DFT results

Sc3RhCo2 [P4/mmm], (101) face, 11.8 Å film by DFT (PBEsol) -> computed band gap 0.0 eV
La2YRhPd2Sn3 [Amm2], (010) face, 19.6 Å film by DFT (PBEsol) -> surface energy γ 1.2 J m⁻²
Zr5MoRh4 [P4/mmm] by r2SCAN+SOC -> V/N 18 Å³ per atom
UBiTe [P4/nmm] by DFT (PBEsol) -> density of states within about 0.4 eV of the Fermi energy 2.236 states/eV per atom, spin polarisation of the electronic states near the Fermi level 85.99 %, maximum atom-resolved spin moment 2.401 μ_B
CuGaGe [F-43m], (110) face, 6.1 Å film by DFT (r2SCAN) -> density of states within about 0.2 eV of the Fermi energy 0.496 states/eV per atom
CdZn2S3 [Cc], (010) face, 11.7 Å film by DFT (PBEsol) -> ionization potential 6.0 eV
CdZn3Te4 [P1], neutral Zn-on-Cd antisite, 32-atom cell, from the pure elements by PET-OMat-S (machine-learned potential) -> E_f -0.1 eV
Ga7FeN [I4mm] by PBEsol+DMFT -> max. long-lived d moment (PM state) 2.240 μ_B, maximum instantaneous local moment of a d shell 2.545 μ_B
TiCrC [P-62m], point defect Ge_C (9-fold site), 1 in 9 by DFT (r2SCAN) -> density of states within about 0.4 eV of the Fermi energy 0.418 states/eV per atom, spin polarisation of the electronic states near the Fermi level -49.87 %, cell spin magnetic moment 10.54 μ_B, maximum atom-resolved spin moment 1.539 μ_B
CaAuAl4Ge2 [R-3m], point defect C_i⁰, 32-atom cell by TASK -> density of states within about 0.4 eV of the Fermi energy 0.205 states/eV per atom
BaAg2Al, (11-20) slab, about 11 Å thick (on the ordered crystal's own axes), with Li for the outermost Ag by DFT (PBEsol) -> work function 3.1 eV
CaPtZnAl2 [I4mm], (100) face, 12.4 Å film by DFT-LDA -> work function 3.7 eV